Computed values

compound, symmetry, theory, shear modulus μ [GPa], modulus of elasticity [GPa]
Gd3O6Sc, R-3, r2SCAN meta-GGA, 62, 163
Ta4NbC4, I4/m, r2SCAN meta-GGA, 180, 445
MnZn2Ga, P4/mmm, r2SCAN meta-GGA, 56, 139
OsSi2, Cmce, r2SCAN meta-GGA, 135, 336
Gd2O5Te2Ti2, I4/mmm, r2SCAN meta-GGA, 30, 74
Ag2O4S, Fd-3m, r2SCAN meta-GGA, 10, 28
CaLiN, Pnma, r2SCAN meta-GGA, 43, 109
HMgRh3, Pm-3m, r2SCAN meta-GGA, 90, 233
AlCuHg2Te4, I-4, r2SCAN meta-GGA, 19, 51
Ca4In3Li, Im-3m, r2SCAN meta-GGA, 25, 60
Ag2CdSSe3Si, Cm, r²SCAN+rVV10, 14, 38
AlInSb2, R3m, r2SCAN meta-GGA, 27, 68
O8RbSe2Y, P-3m1, r²SCAN+rVV10, 19, 47
CaCo2Mn2O8, Imm2, r²SCAN+U, 41, 112
C5NbTi5, C2/m, r²SCAN+rVV10, 169, 411
B2CaO6Sr2, C2/c, r2SCAN meta-GGA, 38, 99